Computed values

We ran r2SCAN on the gold indium tin antimonide Au2In2SnSb (R3m) and found that its average volume per atom is 24.8 A^3/atom. We ran PBEsol on AlGa3P3N (Pmm2) and found that its ΔE_f is -0.44 eV per atom. We ran r2SCAN on Al2SeSTe (Cc) and found that its theoretical density is 3.557 g/cm3, its mean nearest-neighbour distance is 2.373 Å, its length of lattice vector a is 10.23 Å, its lattice parameter b is 10.18 Å, its c-axis lattice parameter is 7.202 Å and its conventional unit cell angle β is 133.2 degrees. We ran r2SCAN on the Mg-La-Zr compound Mg6LaZr (P4/mmm) and found that its ρ_ab (phonon-limited, 300 K) is 36.65 uOhm cm, its phonon-limited electrical resistivity ρ_c at 300 K is 34.51 uOhm cm, its λ is 0.415 and its electron mean free path at 300 K is 5.607 nm. We ran PBEsol on Ga2Ag2S3Te (C2) (+1.5% biaxial strain parallel to (001)) and found that its E_strained − E_unstrained is 2.335 meV/atom and its average in-plane normal stress (+ tensile, − compressive) is 1.091 GPa. When the calcium scandium nitride Ca2ScN3 (Immm) is calculated with PBEsol, the average volume per atom is 13.4 A^3/atom. We ran LDA (VWN) on AuCs4HCl2 (P2/m) and found that its calculated smallest direct gap is 2.149 eV. When SnAgCuBaS3Se (P1) is calculated with PET-MAD-S 1.6 (machine-learned potential), the average volume per atom is 25.4 A^3/atom. We ran LDA on Mg3GeSe4 (I-42m) and found that its direction-averaged optical dielectric constant is 6.236, its long-wavelength index of refraction (isotropic average) is 2.497 and its optical birefringence (extraordinary minus ordinary) is -0.072. When the cesium calcium iodide Cs2CaI4 (I4/mmm) (-0.8% biaxial strain parallel to (001)) is calculated with r2SCAN, the E_strained − E_unstrained is 0.607 meV/atom and the average in-plane normal stress (+ tensile, − compressive) is -0.239 GPa. We ran rev-vdW-DF2 on PtIr2Si4 (R-3m) (at 3 GPa) and found that its N(E) within ~0.2 eV of E_F is 0.334 states/eV per atom. We ran r2SCAN on tricobalt nitride (P6322) and found that its lowest zone-center optical phonon frequency (negative if imaginary) is -677.3 cm^-1.